{"formula": "adsorbed CH3C(O)CHC(CH2)O on Al-terminated NiAl(100)", "xc": "rev-vdW-DF2", "adsorbate net charge from Bader charge analysis [e]": -3.28, "ΔΦ_ads at an area of 1.0 nm² per adsorbate [eV]": -0.36, "highest adsorbate normal-mode frequency (harmonic approximation) [cm-1]": 3065}